First-principles data

| Formula | Symmetry | Functional | Result |
|---|---|---|---|
| Mg3CdS4 | No. 31 | G₀W₀@r2SCAN (with r2SCAN's spin-orbit coupling added) | computed spin-orbit-corrected G0W0 minimum direct gap 4.65 eV; computed G0W0+SOC direct–fundamental gap difference 0.00 eV |
| MgIn5S8 | No. 216 | r2SCAN meta-GGA | bulk modulus K 66 GPa |
| SmSnBi | No. 63 | r2SCAN+rVV10 | width of the photon-energy range with indefinite permittivity 0.00 eV; CIELAB chroma 5; lightness L* 77; a* value 5; b* 2; minimum plasma frequency over polarization directions 2.65 eV |
| rhombohedral bismuth iron oxide | - | r2SCAN meta-GGA | lowest zone-center optical phonon frequency 81 cm^-1 |